am-InGaZnO4, nearest metal to an H on metal at an O vacancy holding two H (charge +2) | LAK ΔSCF on r2SCAN geometries (remark: not checked against measurements; a learned potential made the glass; some sites include a lasting rearrangement of the glass) | site-to-site variation (1σ) in the Ga 2p core-level shift across the 6 sites where the atom in question is Ga 0.20 eV | site-to-site variation (1σ) in the Zn 2p core-level shift across the 5 sites where the atom in question is Zn 0.44 eV
amorphous SiO2 surface with an OH density of 4.1 nm⁻², reaction [C2H3O2]* + HfCpCl3 → Cl* + [C2H3O2]Hf(C5H5)Cl2 (HfCpCl3 = trichloro(cyclopentadienyl)hafnium) at a full inhibitor layer of acetic acid (bound by AcOH + OH* → C2H3O2* + H2O; 3.4 per nm²), 1.45 nm² cell | r2SCAN+rVV10 (remark: not checked against measurements; an unconfirmed saddle; one patch of a glass that a learned potential made; the slab has a lower form) | ΔE_TS (vs. separated reactants) 0.16 eV | ΔE‡ (from the adsorbed state) 1.08 eV